{"compound": "AgAu8Pd2(100) slab", "space_group": "C2/m, monoclinic", "system": "14.0 Å thick film", "method": "DFT-HSE06", "theoretical bandgap energy [eV]": 0.0}
{"compound": "CuAgSrBaO4", "space_group": "Pmmm, orthorhombic", "method": "DFT-HSE06", "theoretical bandgap energy [eV]": 0.0}
{"compound": "GaNa2BO4", "space_group": "I-4, tetragonal", "method": "DFT-HSE06", "theoretical bandgap energy [eV]": 5.7}
{"compound": "vanadium digermanide(100) slab", "space_group": "I4/mmm, tetragonal", "system": "9.7 Å thick film", "method": "DFT-HSE06", "theoretical bandgap energy [eV]": 0.0}
{"compound": "Cs3SbTe3", "space_group": "R3m, rhombohedral", "method": "DFT-HSE06", "theoretical bandgap energy [eV]": 2.0}
{"compound": "ZnCo3(10-10) slab", "space_group": "R-3m, rhombohedral", "system": "5.1 Å thick film", "method": "DFT-HSE06", "theoretical bandgap energy [eV]": 0.0}
{"compound": "NbTiO4", "system": "thin (110)-oriented layer, approximately 7 Å in thickness, {100}-oriented in the parent tetragonal frame, sulfur in place of the outermost oxygen", "method": "DFT-r2SCAN", "theoretical bandgap energy [eV]": 0.0}
{"compound": "Ga2Zn7Sc3(100) slab", "space_group": "C2/m, monoclinic", "system": "12.7 Å thick film", "method": "DFT-r2SCAN", "theoretical bandgap energy [eV]": 0.0}